{"formula": "orthorhombic ThBe2B2O7", "sg": "Pmn21", "xc": "r²SCAN, of the electrons alone, at long wavelengths", "index of refraction": 1.957, "birefringence Δn": 0.052}
{"formula": "NaHf2N3", "sg": "Immm", "xc": "PBEsol, of the electrons alone, at long wavelengths", "index of refraction": 3.073, "birefringence Δn": 0.433}
{"formula": "monoclinic Be2Li2O3", "sg": "C2/m", "xc": "r²SCAN, of the electrons alone, at long wavelengths", "index of refraction": 1.670, "birefringence Δn": 0.080}
{"formula": "trigonal GaLiCs2F6", "sg": "P-3m1", "xc": "r²SCAN, of the electrons alone, at long wavelengths", "index of refraction": 1.475, "birefringence Δn": 0.006}
{"formula": "Pb(SCN)2", "sg": "C2/c", "xc": "r²SCAN, of the electrons alone, at long wavelengths", "index of refraction": 2.229, "birefringence Δn": 0.573}
{"formula": "tetragonal vanadyl arsenate", "sg": "P4/n", "xc": "r²SCAN, of the electrons alone, at long wavelengths", "index of refraction": 2.111, "birefringence Δn": 0.293}
{"formula": "trigonal lead magnesium niobate", "sg": "P-3m1", "xc": "r²SCAN, of the electrons alone, at long wavelengths", "index of refraction": 2.460, "birefringence Δn": 0.072, "lab value": "Pb3MgNb2O9 (cubic perovskite, Pm-3m): refractive index = 2.56 (at 633 nm, 298 K)"}
{"formula": "Na3CaW4O7N5", "sg": "P1", "xc": "r²SCAN, of the electrons alone, at long wavelengths", "index of refraction": 2.619, "birefringence Δn": 0.255}
{"formula": "SrZrN2", "sg": "R-3m", "xc": "r²SCAN, of the electrons alone", "index of refraction": 3.011, "birefringence Δn": 0.206}
{"formula": "trigonal BeBaRbF5", "sg": "P3m1", "xc": "r²SCAN, of the electrons alone, at long wavelengths", "index of refraction": 1.461, "birefringence Δn": 0.016}
{"formula": "Rb2Be2Si2O7", "sg": "Pnn2", "xc": "r²SCAN, of the electrons alone, at long wavelengths", "index of refraction": 1.549, "birefringence Δn": 0.016}
{"formula": "Li4BN2(N3)", "sg": "P2/m", "xc": "r²SCAN, of the electrons alone, at long wavelengths", "index of refraction": 1.732, "birefringence Δn": 0.440}
{"formula": "Ba2MgF6", "sg": "P-3m1", "xc": "r²SCAN, of the electrons alone, at long wavelengths", "index of refraction": 1.567, "birefringence Δn": 0.005}
{"formula": "NiP2", "sg": "R-3", "xc": "r²SCAN, of the electrons alone, at long wavelengths", "index of refraction": 4.973, "birefringence Δn": 0.722}
{"formula": "monoclinic In2Zn3S6", "sg": "P2/m", "xc": "r²SCAN, of the electrons alone, at long wavelengths", "index of refraction": 2.364, "birefringence Δn": 0.155}
{"formula": "Bi2ScInO6", "sg": "R3", "xc": "r²SCAN, of the electrons alone, at long wavelengths", "index of refraction": 2.317, "birefringence Δn": 0.075}